Calculated properties

HSE06 on r²SCAN geometries predicts that a Zn atom (bonded to 4 O; 1.88 Å from the defect) at an O vacancy (charge +2; the missing O was bonded to 2 Ga and 1 Zn; nearest metals Zn at 1.9 Å, Ga at 2.1 Å, Ga at 2.7 Å, In at 3.6 Å and Ga at 3.8 Å) in InGaZnO<sub>4</sub> (amorphous) (remark: such values missed their lab check; a learned potential made the glass; includes a lasting rearrangement of the glass) has a nuclear quadrupole coupling constant C_Q of ⁶⁷Zn of -24.7 MHz.